Calculated properties

DD-r2SCAN gives the v_O–Y_Hf complex in m-hafnium(IV) oxide (O site in a shell of 3 Hf, mean radius 2.08 Å, charge states +1 and 0 with net moments of 0 μB and 1 μB respectively, the 0 state being metastable) (remark: the host also self-traps holes; such values missed their lab check) a vertical emission energy if radiative (hole capture at charge 0) of 2.99 eV and a vertical photoionization energy (hole release from charge +1) of 5.69 eV. DD-r2SCAN gives C_O in ordered Hf0.5Zr0.5O2 in Pc, monoclinic (O site, CN = 2 Hf + 2 Zr, ⟨d⟩ = 2.19 Å, M = 0 μB (q = +2) and 1 μB (q = +1), metastable geometry for q = +1) (remark: it has rearranged away from the named sites; one charge is never the lowest (negative U); such values missed their lab check) a vertical emission energy if radiative (electron capture at charge +2) of 0.52 eV and a vertical photoionization energy (electron release from charge +1) of 2.71 eV. HISS gives Co on Ti's site in anatase TiO2 in I41/amd (net spin 4 μB at charge -1 and 3 μB at charge -2) (remark: the host also self-traps holes; such values missed their lab check) a vertical emission energy if radiative (hole capture at charge -2) of 1.65 eV and a vertical photoionization energy (hole release from charge -1) of 3.64 eV. DFT-HSE06 predicts that Zn on Si's site in zinc-blende SiGe in F-43m (an ordered alloy, net spin 2 μB at charge 0 and 1 μB at charge -1) (remark: the spin is unsure; depends on the cell's size; such energies were too low in their lab check) has a vertical emission energy if radiative (electron capture at charge 0) of 0.87 eV, a vertical photoionization energy (electron release from charge -1) of 0.97 eV, a vertical emission energy if radiative (hole capture at charge -1) of 0.12 eV and a vertical photoionization energy (hole release from charge 0) of 0.22 eV. DFT-HSE06 predicts that Sn_Zn in sphalerite zinc monoselenide (N↑ − N↓ equivalent to 0 μB at q = +2 and 1 μB at q = +1) (remark: such energies were too low in their lab check) has a vertical emission energy if radiative (electron capture at charge +2) of 0.67 eV, a vertical photoionization energy (electron release from charge +1) of 1.71 eV, a vertical emission energy if radiative (hole capture at charge +1) of 0.71 eV and a vertical photoionization energy (hole release from charge +2) of 1.75 eV. DFT-HSE06 predicts that the Mg_Si–C_Si complex in 4H-carborundum in P63mc, hexagonal (Si_k–Si_k site pair, M(q = -1) = 1 μ_B, M(q = -2) = 0 μ_B) (remark: such energies were too low in their lab check) has a vertical emission energy if radiative (electron capture at charge -1) of 1.17 eV, a vertical photoionization energy (electron release from charge -2) of 2.02 eV, a vertical emission energy if radiative (hole capture at charge -2) of 1.12 eV and a vertical photoionization energy (hole release from charge -1) of 1.97 eV. HISS gives Ag_Ga in zincblende gallium monophosphide (N↑ − N↓ equivalent to 2 μB at q = 0 and 1 μB at q = -1) (remark: the spin is unsure; such values missed their lab check) a vertical emission energy if radiative (electron capture at charge 0) of 1.81 eV, a vertical photoionization energy (electron release from charge -1) of 2.12 eV, a vertical emission energy if radiative (hole capture at charge -1) of 0.42 eV and a vertical photoionization energy (hole release from charge 0) of 0.73 eV. DD-r2SCAN predicts that In_i in zincblende indium monophosphide (N↑ − N↓ equivalent to 1 μB at q = +2 and 0 μB at q = +1) (remark: such values missed their lab check) has a vertical emission energy if radiative (electron capture at charge +2) of 0.42 eV, a vertical photoionization energy (electron release from charge +1) of 0.79 eV, a vertical emission energy if radiative (hole capture at charge +1) of 0.69 eV and a vertical photoionization energy (hole release from charge +2) of 1.06 eV.